DFT results

compound & symmetry & functional & cell volume per atom [Å3/atom] \\
\hline
In2S2Se & Imm2 & DFT-PBEsol & 26.5 \\